DFT results

Task: estimate the PET-OMat-S (machine-learned potential) result for Al3As2CuTe2 (P-4m2).
Answer: lowest q = 0 optical phonon frequency ν_opt (minus sign if imaginary) 52.02 cm^-1

Q: What does DFT-PBEsol give for BaLaMn2S5 (P4/mmm)?
A: The lowest q = 0 optical phonon frequency ν_opt (minus sign if imaginary) is 46.01 cm^-1.

Task: estimate the DFT-PBEsol result for GeMgMn (P4/nmm).
Answer: lowest q = 0 optical phonon frequency ν_opt (minus sign if imaginary) 127.1 cm^-1

Q: What does SevenNet-0 (machine-learned potential) give for Cs2F6Hf (Fm-3m)?
A: The lowest q = 0 optical phonon frequency ν_opt (minus sign if imaginary) is -32.51 cm^-1.